Computed values

1. beta-Si$_{3}$N$_{4}$, hydrogen-carbon pair (H$_{\mathrm{i}}$–C$_{\mathrm{N}}$), N site, CN = 3 (Si), d$_{avg}$ = 1.73 Å, M = 0 μB (q = +2), 1 μB (q = +1), metastable at q = +1: HISS (remark: one charge is never the lowest (negative U); the pair isn't bound at some charges; this method missed its lab check) charge-state transition level (+1/+2) referenced to the VBM 0.73 eV, charge-state transition level (+1/+2) under the CBM 5.90 eV
2. 2H-MoSe$_{2}$, substitutional lead on the molybdenum site (PbMo): HSE06 hybrid DFT (remark: a less sure level; spin-orbit coupling matters here, and is left out) charge-state transition level (-1/0) referenced to the VBM 0.52 eV, charge-state transition level (-1/0) under the CBM 0.89 eV, charge-state transition level (-2/-1) referenced to the VBM 1.06 eV, charge-state transition level (-2/-1) under the CBM 0.36 eV
3. α-quartz GeO$_{2}$ (space group P3$_{1}$21), silicon interstitial (Si$_{\mathrm{i}}$): G0W0 from r2SCAN + r2SCAN relaxation energies (remark: a lower state may be missing; an unsure finite-size correction; the host's gap may be too narrow; the carriers probably lie mostly on the host's atoms; the guest may have taken a host atom's site; not converged with the cell's size; not checked against measurements) charge-state transition level (+3/+4) referenced to the VBM 1.54 eV
4. theta-Al$_{2}$O$_{3}$ (space group C2/m), nitrogen-hafnium pair (NO–HfAl), ground-state configuration in each charge state: DD-r2SCAN (remark: not checked against measurements) charge-state transition level (-2/-1) referenced to the VBM 7.71 eV, pressure coefficient of ε(-1/-2) − E$_{V}$ 11 meV/GPa, linear pressure coefficient of E$_{CBM}$ − ε(-1/-2) 34 meV/GPa
5. single-atom Ti adsorbate on free-standing puckered SnSe monolayer: HSE06 hybrid DFT (remark: the same atoms are lower as another defect; an unsure charge correction; a charge is only barely stable; such values missed their lab check) charge-state transition level (-2/-1) referenced to the VBM 1.58 eV, charge-state transition level (-2/-1) under the CBM 0.02 eV, charge-state transition energy E(-1/-2) on the absolute vacuum scale -3.19 eV
6. rutile MgF$_{2}$ (space group P4$_{2}$/mnm), tungsten interstitial (W$_{\mathrm{i}}$): DD-RSH-CAM (remark: a lower state may be missing; spin-orbit coupling matters here, and is left out; less sure for a partly filled d or f shell; an unsure finite-size correction; the carriers may be the host's own; a charge may not be stable; the host's gap may be too wide; this method missed its lab check) charge-state transition level (+5/+6) referenced to the VBM 2.68 eV, charge-state transition level (+5/+6) under the CBM 11.53 eV
7. Al$_{2}$MgO$_{4}$ spinel (space group Fd$\bar{3}$m), substitutional erbium on the aluminum site (ErAl): DD-RSH-CAM (remark: a charge may not be stable; the host's gap may be too wide; 4f levels left out) charge-state transition level (-2/-1) referenced to the VBM 9.13 eV, charge-state transition level (-2/-1) under the CBM 0.11 eV
8. wurtzite AlN (space group P63mc), Tc on Al's site, net spin 0 μB at charge 0 and 1 μB at charge -1, in a metastable form at charge -1: HISS (remark: this method missed its lab check) charge-state transition level (-1/0) referenced to the VBM 4.72 eV, charge-state transition level (-1/0) under the CBM 1.89 eV
9. 4H-SiC, vacancy-oxygen pair (VC–OC), h and k C sites, moment 0 μB for q = 0 and 1 μB for q = -1, metastable structure for q = 0: r2SCAN meta-GGA (remark: this method missed its lab check) charge-state transition level (-1/0) referenced to the VBM 2.50 eV, charge-state transition level (-1/0) under the CBM 0.11 eV
10. MgZnO2 (space group Pmc21), W on Zn's site, an ordered alloy: DD-RSH-CAM (remark: spin-orbit coupling matters here, and is left out; less sure for a partly filled d or f shell; the host's gap may be too wide) charge-state transition level (+3/+4) referenced to the VBM 2.21 eV, charge-state transition level (+3/+4) under the CBM 3.53 eV, charge-state transition level (+2/+3) referenced to the VBM 3.08 eV, charge-state transition level (+2/+3) under the CBM 2.66 eV, charge-state transition level (+1/+2) referenced to the VBM 5.16 eV, charge-state transition level (+1/+2) under the CBM 0.58 eV
11. cubic Zn$_{7}$MgSe$_{8}$ (space group F$\bar{4}$3m), substitutional rhodium on the magnesium site (RhMg), atomically ordered alloy: DD-RSH-CAM (remark: less sure for a partly filled d or f shell) charge-state transition level (0/+1) referenced to the VBM 0.36 eV, charge-state transition level (0/+1) under the CBM 2.84 eV, charge-state transition level (-1/0) referenced to the VBM 2.48 eV, charge-state transition level (-1/0) under the CBM 0.72 eV
12. GaAl7N8 (space group Cm), Gd on Ga's site, an ordered alloy: HSE06 hybrid DFT (remark: the host's gap may be too narrow; 4f levels left out) charge-state transition level (0/+1) referenced to the VBM 0.24 eV, charge-state transition level (0/+1) under the CBM 4.98 eV
13. ZrHfO$_{4}$ (space group Pc), strontium-lanthanum pair (SrHf–LaZr), alloy with ordered site occupancies, energetically preferred defect structure taken separately for each charge: DD-r2SCAN (remark: the pair may not be bound; its two charges lie on unlike sites or axes; not checked against measurements) charge-state transition level (-3/-1) referenced to the VBM 1.75 eV, pressure coefficient of ε(-1/-3) − E$_{V}$ 5 meV/GPa, linear pressure coefficient of E$_{CBM}$ − ε(-1/-3) 8 meV/GPa
14. tetragonal HfSiO$_{4}$ (space group I4$_{1}$/amd), boron-aluminum pair (BSi–AlSi), ground-state configuration in each charge state: HSE06 hybrid DFT (remark: the pair may not be bound; not checked against measurements) charge-state transition level (-2/-1) referenced to the VBM 1.46 eV, pressure coefficient of ε(-1/-2) − E$_{V}$ 0 meV/GPa, linear pressure coefficient of E$_{CBM}$ − ε(-1/-2) 25 meV/GPa
15. Aurivillius-phase SrBi₂Ta₂O₉ (space group Cmc2₁), substitutional Ir impurity at the Bi site: r2SCAN with HSE06 band edges (remark: spin-orbit coupling matters here, and is left out; less sure for a partly filled d or f shell; the carriers may be the host's own; a charge may not be stable; the host's gap is unsure) charge-state transition level (+3/+4) referenced to the VBM 1.07 eV, charge-state transition level (+3/+4) under the CBM 2.69 eV
16. NH$_{3}$-for-S substitution in a suspended 2H-WS$_{2}$ monolayer: HSE06 hybrid DFT (remark: such values missed their lab check) charge-state transition level (+1/+2) referenced to the VBM -0.48 eV, charge-state transition level (+1/+2) under the CBM 2.84 eV, charge-state transition energy E(+2/+1) on the absolute vacuum scale -6.59 eV
17. interstitial Ni in amorphous SrTiO$_{3}$, mean over the most stable site of each cell: PBEsol on r2SCAN geometries (remark: not checked against measurements; a learned potential made the glass) charge-state transition level (+2/+3) referenced to the VBM 0.63 eV, charge-state transition level (+1/+2) referenced to the VBM 1.45 eV, charge-state transition level (0/+1) referenced to the VBM 2.12 eV
18. an extra Ca atom in hydrogenated amorphous silicon carbonitride (SiCN:H) with 21% H, mean over cells' lowest sites: r2SCAN+rVV10 on r2SCAN geometries (remark: not checked against measurements; the glass is a bond-switching model; the guest binds to a flaw of the glass in some cells; a charge between them is left out, as it didn't stay on the guest) charge-state transition level (0/+2) referenced to the VBM 0.76 eV
19. cubic GaAs, nitrogen interstitial (N$_{\mathrm{i}}$), net magnetization 1 μB (q = 0), 0 μB (q = -1): r2SCAN meta-GGA (remark: this method missed its lab check) charge-state transition level (-1/0) referenced to the VBM 0.71 eV, charge-state transition level (-1/0) under the CBM 0.25 eV
20. orthorhombic Sb2Se3 (space group Pnma), K on Sb's site, on the 4c site with 6 Se neighbours at a mean 2.95 Å: HSE06 hybrid DFT charge-state transition level (-2/0) referenced to the VBM 0.45 eV, charge-state transition level (-2/0) under the CBM 0.99 eV
21. tetragonal ZrSiO$_{4}$ (space group I4$_{1}$/amd), vacant zirconium site (VZr), spin magnetic moments of 0 and 1 μB in charge states 0 and -1, respectively, metastable in charge state -1: r2SCAN meta-GGA (remark: the spin is unsure; one charge is never the lowest (negative U); this method missed its lab check) charge-state transition level (-1/0) referenced to the VBM 1.33 eV, charge-state transition level (-1/0) under the CBM 3.90 eV
22. wurtzite GaN, tin-cadmium pair (SnGa–CdGa), ground-state configuration in each charge state: HSEsol (remark: not checked against measurements) charge-state transition level (0/+1) referenced to the VBM 0.06 eV, pressure coefficient of ε(+1/0) − E$_{V}$ -4 meV/GPa, linear pressure coefficient of E$_{CBM}$ − ε(+1/0) 40 meV/GPa
23. rhombohedral GaInZnO$_{4}$ (space group R3m), substitutional phosphorus on the oxygen site (PO), lattice site of multiplicity 3 and Wyckoff letter a, bonded to 3 Ga, bond lengths averaging 1.91 Å: HSE06 hybrid DFT (remark: an unsure finite-size correction; the host's gap may be too narrow; not checked against measurements) charge-state transition level (+5/+7) referenced to the VBM 1.04 eV, charge-state transition level (+5/+7) under the CBM 2.01 eV
24. cubic Zn$_{4}$SeS$_{3}$ (space group P$\bar{4}$3m), substitutional tantalum on the zinc site (TaZn), atomically ordered alloy: r2SCAN with HSE06 band edges (remark: spin-orbit coupling matters here, and is left out; less sure for a partly filled d or f shell; a charge may not be stable; the host's gap may be too narrow) charge-state transition level (0/+1) referenced to the VBM 2.76 eV, charge-state transition level (0/+1) under the CBM 0.27 eV, charge-state transition level (-1/0) referenced to the VBM 2.81 eV, charge-state transition level (-1/0) under the CBM 0.22 eV
25. diamond-cubic Ge (space group Fd$\bar{3}$m), phosphorus-vacancy complex (VGe–PGe), net magnetization 1 μB (q = 0), 0 μB (q = -1): HISS (remark: the spin is unsure; this method missed its lab check) charge-state transition level (-1/0) referenced to the VBM 0.40 eV, charge-state transition level (-1/0) under the CBM 0.66 eV
26. wurtzite CdS (space group P63mc), Be on Cd's site: DD-RSH-CAM charge-state transition level (0/+2) referenced to the VBM 0.31 eV, charge-state transition level (0/+2) under the CBM 2.50 eV
27. bixbyite In$_{2}$O$_{3}$ (space group Ia$\bar{3}$), zinc-nitrogen pair (ZnIn–NO), ground-state configuration in each charge state: HSE06 hybrid DFT (remark: not checked against measurements) charge-state transition level (+3/+4) referenced to the VBM 0.86 eV
28. cristobalite-like GeSe2 (space group I-42d), interstitial N: r2SCAN+rVV10 with HSE06 band edges (remark: a lower state may be missing) charge-state transition level (0/+1) referenced to the VBM 0.84 eV, charge-state transition level (0/+1) under the CBM 1.54 eV, charge-state transition level (-1/0) referenced to the VBM 1.35 eV, charge-state transition level (-1/0) under the CBM 1.03 eV
29. diamond cubic Si, tellurium-aluminum pair (TeSi–AlSi), net magnetization 0 μB (q = +1), 1 μB (q = 0): HSE06 hybrid DFT (remark: depends on the cell's size) charge-state transition level (0/+1) referenced to the VBM 1.07 eV, charge-state transition level (0/+1) under the CBM 0.07 eV
30. cubic AlIn$_{3}$As$_{4}$ (space group P$\bar{4}$3m), substitutional bismuth on the indium site (BiIn), atomically ordered alloy: G0W0 from r2SCAN + r2SCAN+rVV10 relaxation energies (remark: spin-orbit coupling matters here, and is left out; a charge may not be stable; not converged with the cell's size; not checked against measurements) charge-state transition level (+1/+2) referenced to the VBM 0.33 eV
31. Al2SbAs (space group P-4m2), Se on Sb's site, an ordered alloy: HSE06 + a hydrogenic model with r2SCAN's band mass (remark: spin-orbit coupling matters here, and is left out; this method missed its lab check) charge-state transition level (0/+1) referenced to the VBM 1.32 eV, charge-state transition level (0/+1) under the CBM 0.02 eV
32. hexagonal BN, nitrogen antisite on the boron site (NB), net magnetization 0 μB (q = 0), 1 μB (q = -1): DD-r2SCAN (remark: the same atoms are lower as another defect) charge-state transition level (-1/0) referenced to the VBM 5.69 eV, charge-state transition level (-1/0) under the CBM 1.05 eV